First-principles data

PBEsol run on diffusion of the Ti vacancy along the (113) twin boundary in C54 TiSi2, a < b < c (remark: not checked against measurements) finished: ΔE_m ([1-10]) = 3.00 eV
RPBE run on diffusion of the pair of substitutional Sn and a vacancy on Cu sites in bulk θ-CuAl2 (remark: not checked against measurements; the defect's lowest form includes an antisite, and might come apart; a path might leave an antisite behind) finished: migration energy barrier = 1.18 eV
optB86b-vdW on r²SCAN geometries run on hexagonal tantalum diboride [P6/mmm], vacancy-mediated Hf diffusion, substituting for Ta, as a complex with a vacant Ta site (remark: not checked against measurements; activation energies built on it missed their lab check) finished: E_m in the (001) plane = 6.36 eV, upper bound on the 3D migration barrier = 9.11 eV, peak energy of the highest impurity–vacancy exchange step, measured from the most strongly bound impurity–vacancy pair = 6.36 eV
r2SCAN run on CaF2 [Fm-3m], Ge migration by the interstitial mechanism, path: the lowest for long-range travel, charge 0 (remark: not checked against measurements) finished: E_m = 0.88 eV, migration volume (positive if pressure raises the barrier) = -1.3 Å^3, biaxial strain sensitivity of the activation energy for migration, (001) plane, tension positive, signed minimum over orientations = -60 meV/%, biaxial strain sensitivity of the activation energy for migration, (001) plane, tension positive, signed maximum over orientations = 65 meV/%, minimum strain derivative of the migration barrier over orientations, uniaxial stress along [110] (tensile strain positive) = -96 meV/%, max. dE_m/dε over orientations (uniaxial stress ∥ [110], tensile ε > 0) = 64 meV/%
optB86b-vdW on r²SCAN geometries run on orthorhombic rhodium monosilicide [Pnma], vacancy-mediated Sb diffusion, substitutional on the Si site, paired with a Si vacancy, b < a < c setting (remark: not checked against measurements; activation energies built on it missed their lab check) finished: migration barrier E_m (∥ [010]) = 1.49 eV, upper bound on the 3D migration barrier = 2.84 eV, peak energy of the highest impurity–vacancy exchange step, measured from the most strongly bound impurity–vacancy pair = 1.49 eV
DD-r²SCAN run on sphalerite (zinc monosulfide), Be hopping between interstitial positions, path: the lowest for long-range travel, charge +2 (remark: not checked against measurements) finished: E_m = 1.39 eV, migration volume (positive if pressure raises the barrier) = 1.3 Å^3, biaxial strain sensitivity of the activation energy for migration, (001) plane, tension positive, signed minimum over orientations = -14 meV/%, biaxial strain sensitivity of the activation energy for migration, (001) plane, tension positive, signed maximum over orientations = 3 meV/%, minimum strain derivative of the migration barrier over orientations, uniaxial stress along [110] (tensile strain positive) = -27 meV/%, max. dE_m/dε over orientations (uniaxial stress ∥ [110], tensile ε > 0) = 22 meV/%
RPBE on r²SCAN geometries run on hexagonal titanium diboride [P6/mmm], Sn hopping between interstitial positions (remark: not checked against measurements; a lower path may be missing) finished: E_m in the (001) plane = 3.26 eV, upper bound on the 3D migration barrier = 4.46 eV, activation energy for migration as a true interstitial, with no stop on a host atom's site = 4.50 eV
r2SCAN run on cubic elemental rhodium [Fm-3m], vacancy-mediated Bi diffusion, substituting for Rh, as a complex with a vacant Rh site (remark: not checked against measurements) finished: migration barrier in all three dimensions = 1.98 eV, peak energy of the highest impurity–vacancy exchange step, measured from the most strongly bound impurity–vacancy pair = 0.74 eV, solute–vacancy binding energy (positive = attractive) = 0.63 eV
r2SCAN run on diffusion of the interstitial C along the coincidence interface of tetragonal MoSi2(110) with N-terminated WC-type TaN(0001), matched at 4:9 surface cells, rotated by 0.1°, TaN strained by 2.8% and 2.5% (remark: this method missed its lab check; an idealized interface; metastable, as the host can rebuild around the defect; some host atoms leave their sites in the lowest form) finished: ΔE_m ([-111]) = 1.86 eV, in-plane diffusion barrier ⊥ [-111] = 1.86 eV, migration barrier along the easiest direction, referenced to bulk = 1.34 eV, migration barrier in the easiest direction minus the bulk's, plus the segregation energy = -2.05 eV
r2SCAN run on diffusion of the pair of substitutional Cu and a vacancy on Ni sites along the (110) twin boundary in MnP-type NiSi (remark: not checked against measurements) finished: ΔE_m ([001]) = 2.11 eV, ΔE_m ([1-10]) = 2.11 eV, migration barrier along the easiest direction, referenced to bulk = -0.38 eV, migration barrier in the easiest direction minus the bulk's, plus the segregation energy = -1.03 eV
r2SCAN run on diffusion of the pair of substitutional Ti and a vacancy on Al sites along the Σ5 (310)[001] symmetric tilt grain boundary in L12 Al3Sc (remark: not checked against measurements) finished: ΔE_m ([001]) = 1.85 eV, ΔE_m ([1-30]) = 3.43 eV
RPBE on r²SCAN geometries run on NiSi2 [Fm-3m], Ti migration by the interstitial mechanism (remark: not checked against measurements; a lower path may be missing) finished: migration barrier in all three dimensions = 4.33 eV, formation energy of the highest transition state for Ti migration, referenced to bulk Ti = 3.79 eV
HSE06 run on θ-Al2O3 [C2/m], Ru migration by the interstitial mechanism, path: the lowest for long-range travel along one line, charge +1 (remark: a doubtful electronic state; not checked against measurements) finished: E_m = 0.61 eV, migration volume (positive if pressure raises the barrier) = 2.1 Å^3
PBEsol run on diffusion of the Mo self-interstitial along the coincidence interface of tetragonal MoSi2(110) with N-terminated TiN(111), near-coincidence 4:9 cell, rotated through 0.1°, TiN layer under 0.9% and 0.6% in-plane strain (remark: the same calculation in r2SCAN missed its lab check; an idealized interface) finished: ΔE_m ([-111]) = 3.24 eV, in-plane diffusion barrier ⊥ [-111] = 3.24 eV, migration barrier along the easiest direction, referenced to bulk = 2.00 eV, migration barrier in the easiest direction minus the bulk's, plus the segregation energy = -6.29 eV
PBEsol on r²SCAN geometries run on trigonal divanadium nitride [P-31m], vacancy-mediated Fe diffusion, V-site substitutional–vacancy pair, vacancy also on the V site (remark: not checked against measurements; activation energies built on it missed their lab check) finished: E_m in the (001) plane = 2.54 eV, upper bound on the 3D migration barrier = 2.78 eV, peak energy of the highest impurity–vacancy exchange step, measured from the most strongly bound impurity–vacancy pair = 2.19 eV
optB86b-vdW on r²SCAN geometries run on Nb2N [P-31m], W migration by the interstitial mechanism (remark: not checked against measurements; a lower path may be missing) finished: E_m in the (001) plane = 2.10 eV, upper bound on the 3D migration barrier = 2.27 eV